ordered Ga1.5Al0.5O3 in P63/mcm, no. 193 was studied in r²SCAN, where its magnetic moment per atom equals 0.00 μB/atom. Within r2SCAN+rVV10, Be4 Mg1 Se5 in Cc, no. 9 is found to have a magnetic moment per atom of 0.00 μB/atom. Within r2SCAN+U, Li5 Mn7 O16 in R3, no. 146 is found to have an atomic volume of 9.7 Å³/atom. The (001) surface of NbV2Ga in P42/mmc was studied in r²SCAN, where its γ_surf equals 2.15 J m-2.